- NbC (niobium(IV) carbide) (Fm-3m, cubic), one Cl atom captured by the C monovacancy: r2SCAN+rVV10 on rescaled r2SCAN geometries (remark: not checked against measurements; the small cell strains the interstitial, raising its energy) log10 of the vacancies per host atom needed to trap half of the Cl (100 °C) -67.0, log10 of the vacancies per host atom needed to trap half of the Cl (400 °C) -36.5, log10 of the vacancies per host atom needed to trap half of the Cl (800 °C) -22.3
- Ru2Al3 (I4/mmm), Os2Al3-type structure, in tension along [110], other stresses relaxed: RPBE (remark: the same calculation in r2SCAN missed its lab check; in r2SCAN an instability sets in before the peak) ideal tensile strength (first peak of the true stress) 29.3 GPa
- W_Zn-H complex near the a-Al2O3/a-InGaZn4O7 interface, 6.9 Å into the amorphous InGaZn4O7 from interface 1: HISS (remark: one site in one model; a lower state of another sort isn't counted; not checked against measurements) binding energy (positive if bound) relative to a free H atom (Fermi level at the CBM of amorphous InGaZn4O7) 2.25 eV
- the gas-phase dissociative ionization e⁻ + BMe2(dmae) → BMe2 + dmae⁺ (rearranged) + 2 e⁻, dmae: 2-dimethylaminoethoxo: B2GP-PLYP-D3(BJ)//ωB97X-D3(BJ) (remark: not checked against measurements) thermochemical threshold energy at 0 K 10.50 eV
- reaction Hf(N(CH3)2)3Cp(g) + 2 SiH4(g) → HfSi2(s) + 4 C2H4(g) + 3 HCN(g) + 6 H2(g): optB88-vdW//rev-vdW-DF2 (remark: this method missed its lab check, putting depositions too far uphill) electronic reaction energy 7.98 eV, reaction free energy with each gas at 1 bar (200 °C) 0.29 eV, reaction free energy with each gas at 1 bar (300 °C) -1.10 eV, reaction free energy with each gas at 1 bar (400 °C) -2.49 eV
- α-aluminium oxide (R-3c, rhombohedral), Ta_i, charge +2, spin 1/2, about Ci symmetry, nucleus: Al with 6 O at 1.80 to 2.01 Å, 2.9 Å from the atom with the most spin, mean of 2 alike: DD-PBE0 on HSE06 geometries (remark: this charge is never the stable one) net spin on the atom (in its Voronoi cell) 0.005 electrons
- non-crystalline In–Ga–Zn oxide with [In]:[Ga]:[Zn] = 3:2:1, O atom (bonded to 3 In and 1 Ga; 3.10 Å from the defect) at an O vacancy holding one H (charge +1; as H on metal; the missing O was bonded to 4 In; nearest metals In at 2.0 Å, In at 2.2 Å, In at 2.2 Å, In at 2.3 Å and Ga at 3.3 Å): r2SCAN (remark: not checked against measurements; a learned potential made the glass; without the cell's charged background, about 0.2 eV higher per unit of positive charge; with the core hole its sign may differ) initial-state O 1s binding-energy shift (relative to its element's mean in the defect-free film) 0.37 eV, initial-state O 1s binding-energy shift (relative to the same atom without the defect) 0.07 eV
- individual Y atom on the (10-10) surface of Ru: RPBE (remark: the same calculation in r2SCAN+rVV10 missed its lab check on barriers; the program warned about an electronic state; the slab's magnetism may be an artefact) hopping diffusion barrier in the easiest direction 0.103 eV, hopping diffusion barrier in the second easiest direction 1.045 eV
- cubic yttrium(III) oxide (Ia-3, cubic), Al_Y, charge +1, spin 1/2, on the Y site with 6 O at a mean 2.28 Å, about C1 symmetry, nucleus: Al with 4 O at 1.82 to 1.88 Å, part of the defect, 2.89 Å from the atom with the most spin: DD-PBE0 on HSE06 geometries (remark: the isotropic part lacks core polarization) isotropic ²⁷Al hyperfine coupling a -4.77 MHz, axial ²⁷Al hyperfine coupling b (A∥ = a + 2b) 0.40 MHz
- an N vacancy with added Cl near the interface of SiO2 on GaN(1-100), 0.5 Å into the GaN from interface 1: HISS (remark: one site in one model; shallow levels aren't counted; includes a wider rearrangement of the stack; its depth differs with its charge) stable charge with the Fermi level at the VBM of GaN 2 e, stable charge with the Fermi level at the CBM of GaN 0.00 e
- bilayer of boron phosphide on MoSSe (Se-Mo-S from the bottom) midway between AbA Bc and AbA Ca stacking, sites lettered from the bottom, anions in capitals, strained to a common lattice: rev-vdW-DF2 (remark: not checked against measurements; sensitive to the choice of valence shells) energy relative to AbA Bc stacking 26.17 meV per unit cell, interlayer spacing between the facing atomic planes 3.421 Å
- the aqueous cleavage of the Al-O bond of AlCl2(H2O)-OAl(OH)2(H2O) (a cluster model of Al2O3) by HF2⁻, 3 further explicit waters, etchant at 1 mol/L, a path on which the metal first binds the new group: LC-ωPBE-D3(BJ)/SMD//B3LYP-D4 (remark: this method missed its lab check; the metal has fewer neighbors than in many solids, so may react far more easily than its film; the metal may hold too few waters; ωB97M-V's barriers on metals are below measured ones; forms with a further bridge, which can be much lower, were left out) Gibbs energy barrier at 25 °C (largest rise from the reactants or any minimum reached first) 32.7 kJ/mol, log10 of the Eyring rate per bond in s⁻¹ (25 °C, 1 mol/L of etchant) 7.1
- bare buckled-dimer Ge(100), p(2×2) cell, following HCl adsorption to 6.3 × 10¹⁴ molecules cm⁻², 1.28 nm² cell: r2SCAN+rVV10 (remark: a rebuilt layer, which a real surface needn't reach) mean Bader charge before the modification (surface Ge bonded to 1 H of the added atoms) -0.06 e, mean Bader charge after the modification (surface Ge bonded to 1 H of the added atoms) 0.32 e, mean length of the intact back bonds to Ge before the modification (surface Ge bonded to 1 H of the added atoms) 2.501 Å, mean length of the intact back bonds to Ge after the modification (surface Ge bonded to 1 H of the added atoms) 2.438 Å
- HfZrO4 (HZO) (Pc, monoclinic), N_O–N_O center, polar orthorhombic phase, Hf and Zr in alternate (001) planes, charge +1, spin 1/2, on the O site with 1 Hf and 2 Zr at a mean 2.11 Å and the O site with 1 Hf and 2 Zr at a mean 2.11 Å, about C1 symmetry, nucleus: Zr with 6 O at 2.11 to 2.34 Å and 1 N at 2.19 Å, 3.03 Å from the atom with the most spin: PBEsol on HSE06 geometries quadrupole coupling eQVzz/h of ⁹¹Zr 22.8 MHz, net spin on the atom (in its Voronoi cell) 0.044 electrons
- Al (aluminum) (Fm-3m, cubic), silver atoms randomly occupying aluminum lattice sites, 5.8 per 100 lattice sites, atoms at rest, averaged over directions: LDA + Kubo-Greenwood on PBEsol geometries residual resistivity 5.1 μΩ cm, residual resistivity per defect concentration 0.88 μΩ cm per % of sites
- Al7BN8 (Cm, monoclinic), Au_i, an ordered alloy: HSE06 (remark: a lower state may be missing; spin-orbit coupling matters here, and is left out; less sure for a partly filled d or f shell; a charge may not be stable; the carriers may be the host's own; the host's gap may be too narrow; this method missed its lab check) transition level above valence band (-2/-3) 4.53 eV, transition level below conduction band (-2/-3) 0.52 eV
- Ni3Si (Pm-3m), Al migration by the interstitial mechanism: r2SCAN (remark: not checked against measurements; a lower, disordered structure isn't counted) migration barrier (within the (100) plane) 1.14 eV, migration barrier (in all three dimensions) 1.21 eV, solution energy at the highest saddle (against bulk Al) 4.15 eV
- H:Si0.5Ge0.5(100)-(2×1) with both atoms of every dimer singly H-terminated, C atom (in C2H6Al; bonded to 3 H and Al; one of 2 alike) of the adsorbed product of the step Si-H* + AlMe3 → Si-AlMe2* + CH4, coverage 0.82 per nm²: r2SCAN+rVV10 (remark: one random arrangement of the alloy; the product may have lower forms) shortest bond length C-H 1.09 Å, longest bond length C-H 1.10 Å, bond length C-Al 1.95 Å, height above the adsorbate-free surface's top heavy atom 3.7 Å
- OH adsorbed on amorphous Si3N4 with 4.3 F and 4.3 NH per nm², coverage 0.86 per nm², intact: RPBE-D3//r2SCAN+rVV10 (remark: not checked against measurements; one small patch, and a learned potential made the glass; the surface is metastable, as it has a lower form; a bond of the surface opens) adsorption energy (negative if bound) -3.14 eV
- Br-passivated Si(001)-(2×1), neutral N atom on Si's site, 2.36 nm² cell: HSE06-D3(BJ)//r2SCAN+rVV10 (remark: r2SCAN+rVV10 missed its lab check) segregation energy from the ninth atomic layer to the top atomic layer, with that site's Br gone to the gas as ½ Br2 (negative if favourable) -0.12 eV
- amorphous In-Ga-Zn oxide (In:Ga:Zn = 1:1:2), O atom (neighbours Ga at 1.86 Å (which has 4 O), Zn at 1.94 Å (4 O), Zn at 2.01 Å (4 O), In at 2.32 Å (6 O)), defect-free, quenched sample 7, 1 eV broadening, energy scale calibrated to ZnO's measured peak: LAK with a full core hole on r2SCAN geometries (remark: such values missed their lab check; a learned potential made the glass) onset of the O K-edge absorption (where the cross-section reaches 0.25 Mb) 532.75 eV, centroid of the O K-edge absorption (over 528 to 548 eV) 538.45 eV, peak energy of the O K-edge absorption (1st of 2 peaks) 534.6 eV, peak energy of the O K-edge absorption (2nd of 2 peaks) 537.4 eV
- S-on-C substitutional center near the interface of SiO2 with the polar basal planes of 4H-SiC, 1.2 Å into the 4H-SiC from interface 1, the Si face, (0001), of 4H-SiC against SiO2, at a site bonded to 4 Si: HSE06 (remark: one site in one model; this method missed its lab check) effective correlation energy U (charge +1) -0.01 eV
- perovskite BaTiO3 with 1 Ba replaced by Na and 1 Ti by Nb in a supercell of 8 formula units, one quasi-random cell, stress-free, space group R3m, pseudocubic axes a ≤ b ≤ c, single domain at 0 K and fixed strain: r2SCAN+rVV10 with PBEsol's Born charges and ε∞ (remark: this method missed its lab check; the cell is polar, so this may be a frozen ferroelectric's response) mean static permittivity 75.3, static permittivity along a 75.3, static permittivity along b 75.3, static permittivity along c 75.3
- RuCl2(CO)3* → RuCl(CO)3* + Cl* over RuSi(110) in the CsCl structure type, Ru/Si-terminated, carrying 6.2 CH3/nm², 0.97 nm² cell: rev-vdW-DF2 (remark: this method missed its lab check on clean surfaces' barriers; the surface itself rearranges; the layer rearranges into a higher form than its reference, and a lower one may exist; an adsorbed state may be short-lived; the barrier may be too high, as the path starts above the reactants' lowest state; the saddle has no imaginary mode on a rigid slab) activation barrier from the adsorbed reactant 0.76 eV